Calculated properties

Task: estimate the r2SCAN result for the bcc Mo(110) / 4 atomic planes of bcc Ta(110) / CsCl-type NiAl(110) junction (bottom-to-top order, 6:6:4 commensurate interface supercell (surface cells per layer), max. strain 2.4%, layer-to-layer twist of close-packed rows 0°, then 16°) (remark: an idealized interface; a layer is distorted or partly rebuilt).
Answer: interlayer spacing (between the Ta and the upper NiAl) 2.35 Å, minimum Ta-Al distance between the Ta layer and the top NiAl layer 2.77 Å and minimum Ta-Ni distance between the Ta layer and the top NiAl layer 2.69 Å

Task: estimate the harmonic transition-state theory on RPBE//rev-vdW-DF2 result for the reaction Ti(CH3NCH2)(N(CH3)2)* → Ti(N(CH3)2)* + CH3NCH2* on Al-terminated γ-TiAl(110) (remark: may include the slab's own magnetism).
Answer: lg(k_fwd/s⁻¹) at 200 °C -5.8, lg(k_fwd/s⁻¹) at 300 °C -2.5, lg(k_fwd/s⁻¹) at 400 °C -0.2 and log10 of the reverse rate constant in s⁻¹ at 300 °C, per site at unit coverages 9.6

Task: estimate the transition-state theory on optB88-vdW//r²SCAN+rVV10 result for the reaction NH2* + BuSH → SBu* + NH3 (BuSH = butanethiol) on α-cristobalite SiO2(101) with 4.9 NH2 per nm² (1.63 nm² cell, gas at 10 Pa) (remark: r2SCAN+rVV10 missed its lab check on sticking probabilities; a higher saddle may lie on the way; the slab has a lower form; the surface is metastable, as it has a lower form).
Answer: log10 of the site-normalised net rate (s⁻¹) at 150 °C, parallel reactions not considered -6.2, log10 of the site-normalised net rate (s⁻¹) at 250 °C, parallel reactions not considered -5.5, log10 of the site-normalised net rate (s⁻¹) at 350 °C, parallel reactions not considered -4.9 and log10 of the site-normalised net rate (s⁻¹) at 450 °C, parallel reactions not considered -4.5

Task: estimate the transition-state theory on optB88-vdW//r²SCAN+rVV10 result for tetrakis(dimethylamido)hafnium adsorbed on a full inhibitor layer of trimethoxy(propyl)silane (bound by Si(nPr)(OMe)3 → SiC6H15O3* + ½ H2; 1.9 per nm²) on clean (0001) surface of ruthenium (1.57 nm² of surface per supercell) (remark: not checked against measurements; with estimated vibrations).
Answer: Arrhenius activation energy for molecular desorption (250 °C) 0.84 eV, lg(k_des/s⁻¹), molecular desorption, T = 150 °C 9.0, lg(k_des/s⁻¹), molecular desorption, T = 250 °C 11.0 and lg(k_des/s⁻¹), molecular desorption, T = 350 °C 12.2